First-principles data

HISS predicts that P_In defect near the interface between HfO<sub>2</sub> and In-terminated InP(001) (3.6 Å into the InP from interface 1, the upper cation-terminated (001) face of InP against HfO2, at a site bonded to 4 P) (remark: one site in one model; a metastable level in HSE06; includes a wider rearrangement of the stack; its depth differs with its charge; the same calculation in HSE06 missed its lab check) has a transition level above valence band of InP (+2/+1) of 1.38 eV and a transition level above valence band of InP (+1/0) of 1.04 eV.
HISS predicts that a dangling-bond center P2O≡In• near the interface between Al<sub>2</sub>O<sub>3</sub> and an In-terminated InP(001) substrate (depth 0.3 Å in InP from interface 2, between its lower cation-terminated (001) face and Al<sub>2</sub>O<sub>3</sub>) (remark: one site in one model; one charge is only metastable; the defect moves or rebonds away from this site; the same calculation in HSE06 failed its lab check on Si and SiC) has a transition level above valence band of InP (+1/0) of 1.91 eV and a transition level above valence band of InP (+1/-1) of 1.91 eV.